compound & case & method & remark & distance from the N atom to its nearest neighbour, O (charge +5) [Å] & distance from the N atom to its nearest neighbour, O (charge +3) [Å] & distance from the N atom to its nearest neighbour, O (charge 0) [Å] & distance from the N atom to its nearest neighbour, O (charge -1) [Å] \\
\hline
zircon (ZrSiO$_4$) & interstitial N & DD-RSH-CAM & this charge state isn't settled & 1.18 & 1.23 & 1.32 & 1.44 \\